Simulation summary

Compound; Symmetry; System; Method; Remark; Result
zinc blende aluminium arsenide; F-43m; Ge at the As position; DFT-HSE06; -; emission width at 300 K (electron capture at charge 0) 0.34 eV
GeAs2O4; P2_1/c; Ga at the Ge position; r2SCAN with HSE06 band edges; -; emission width at 300 K (electron capture at charge 0) 0.69 eV
Al7YN8; Cm; Mg at the Al position, site 2a at 0.1 0 0.67; r2SCAN with HSE06 band edges; further charges may be stable; emission width at 300 K (electron capture at charge 0) 0.52 eV
ilmenite-type ZnSnO3; R-3; O vacancy; r2SCAN with HSE06 band edges; further charges may be stable; emission width at 300 K (hole capture at charge +1) 0.63 eV
CdGeN2; I-42d; C on N's site; r2SCAN with HSE06 band edges; -; emission width at 300 K (hole capture at charge -1) 0.37 eV
Ba2CaWO6 (barium calcium tungsten oxide); I4/m; Li at the Ca position; r2SCAN with HSE06 band edges; -; emission width at 300 K (electron capture at charge 0) 0.72 eV
CuBSe2; Pna2_1; Se self-interstitial; r2SCAN with HSE06 band edges; further charges may be stable; emission width at 300 K (hole capture at charge -2) 0.21 eV
Ca3Al2O6 (C3A); I4/mmm; Ca self-interstitial; r2SCAN with HSE06 band edges; further charges may be stable; emission width at 300 K (hole capture at charge +1) 0.78 eV
BaZnF4 (barium zinc fluoride); Cmc2_1; K at the Ba position; r2SCAN with HSE06 band edges; further charges may be stable; emission width at 300 K (electron capture at charge 0) 0.82 eV
La3MgAlS7; P63; Zr on La's site; r2SCAN with HSE06 band edges; -; emission width at 300 K (hole capture at charge 0) 0.38 eV
MgAs2; I4_122; Sn at the As position; r2SCAN with HSE06 band edges; -; emission width at 300 K (hole capture at charge -1) 0.25 eV
AgInGeTe4; I-4; Cr on In's site; r2SCAN+rVV10 with HSE06 band edges; -; emission width at 300 K (hole capture at charge -1) 0.18 eV
LaPdSbO6; P312; W on Sb's site; r2SCAN with HSE06 band edges; -; emission width at 300 K (hole capture at charge 0) 0.66 eV
WLa6O12; R-3; La on the W site; r2SCAN with HSE06 band edges; further charges may be stable; emission width at 300 K (electron capture at charge -2) 0.54 eV
β-gallium(III) nitride; -; C at the N position; r2SCAN with HSE06 band edges; further charges may be stable; emission width at 300 K (electron capture at charge 0) 0.38 eV
Ti2La2SiO9; C2/m; N at the O position, site 4i at 0.47 0 0.81; r2SCAN with HSE06 band edges; -; emission width at 300 K (electron capture at charge 0) 0.74 eV